We ran HSE06-D3(BJ)//r²SCAN+rVV10 on the reaction CoCp(CO)2 → Co(C5H5)(CO)* + CO (CoCp(CO)2 = dicarbonyl(cyclopentadienyl)cobalt) on a-HfO2 with a surface OH coverage of 6.7 per nm² (1.19 nm² supercell) (remark: r2SCAN+rVV10 missed its lab check on barriers; a higher saddle may lie on the way; one patch of a glass that a learned potential made; other bonds change too; the saddle may be that of another motion) and found that its transition-state energy relative to the adsorbed state is 1.47 eV and its apparent activation energy relative to the separated reactants is 0.37 eV.
When the reaction MoOCl4 → MoOCl3* + Cl* (opening one of the surface's Si-O bonds) on α-cristobalite SiO2(101) with 4.9 Cl per nm² (1.63 nm² cell) is calculated with r²SCAN+rVV10, the length of the new Mo-O bond in the product is 1.89 Å and the length of the new Cl-Si bond in the product is 2.02 Å.
We ran transition-state theory on optB88-vdW//r²SCAN+rVV10 on tris(acetylacetonato)rhodium adsorbed on a full inhibitor layer of aniline (bound by aniline → C6H6N* + ½ H2; 1.9 per nm²), less one molecule per cell, on Ru (0001), bare (1.57 nm² supercell) (remark: not checked against measurements; with estimated vibrations) and found that its Arrhenius parameter Ea of molecular desorption at 250 °C is 1.66 eV, its lg(k_des/s⁻¹), molecular desorption, T = 150 °C is 3.0, its lg(k_des/s⁻¹), molecular desorption, T = 250 °C is 6.8 and its lg(k_des/s⁻¹), molecular desorption, T = 350 °C is 9.3.
We ran r²SCAN+rVV10 on HfCl4 adsorbed on a full inhibitor layer of 3-hexyne (bound by hexyne + H* → C6H11*; 3.1 per nm²), less one molecule per cell, on H/O/TiN(111) with a full O layer on the next-layer N sites and an H:O ratio of 1:3, H sitting on O (1.62 nm² supercell) and found that its shortest Hf–H distance between the molecule and an inhibitor (Hf in the molecule, H in the inhibitor) is 3.14 Å, its z(Hf, precursor) − z(top heavy atom, undisturbed layer) is 1.1 Å and its net Bader charge of the adsorbed molecule is 0.02 e.